Calculations on Bi₂N [I4₁/amd] with BEEF-vdW yield a heat of formation of 0.67 eV atom⁻¹.